Computed values

## rhombohedral SnGe<sub>2</sub>Sb<sub>2</sub>Te<sub>6</sub> (space group R3m, rhombohedral), under an applied pressure of 2 GPa
DFT (LDA) results
theoretical VBM–CBM gap: 0.0 eV

## orthorhombic Ti<sub>3</sub>Sn
DFT-PBEsol results
min. optical phonon freq. at Γ (imag. as negative): 89.08 cm-1

## tetragonal ScZrGe<sub>2</sub>As<sub>2</sub> (space group P4mm, tetragonal)
DFT-r2SCAN results
average volume per atom: 19 A^3/atom

## tetragonal MoRu<sub>3</sub>Al<sub>2</sub> (space group P4/mmm, tetragonal), constrained to the MoRu<sub>3</sub>Si<sub>2</sub> lattice
HSE12s results
electronic DOS in a window of about ±0.2 eV centered on the Fermi energy: 0.449 states/eV per atom

## orthorhombic CoRh (space group Amm2, orthorhombic)
DFT-r2SCAN results
theoretical VBM–CBM gap: 0.0 eV

## Ba2SrSc (space group P4mm)
DFT-r2SCAN results
product of resistivity and electron mean free path in the ab plane: 30.74 10⁻¹⁶ Ω m²

## tetragonal LiZn<sub>2</sub>AlS<sub>4</sub> (space group I-42m, tetragonal)
TM results
harmonic average of the effective mass of holes over crystal directions: 0.552 mₑ

## hexagonal PdRuGe (space group P6<sub>3</sub>/mmc, hexagonal)
DFT-PBEsol results
remark: without LO-TO splitting
ω<sub>max</sub>(Γ): 250 cm-1